compound & space group & case & functional & m$_e$* [m0] \\
\hline
LaLuAl$_2$O$_6$ & P4/mmm, No. 123 & at a pressure of 4.5 GPa & PBE & 0.53 \\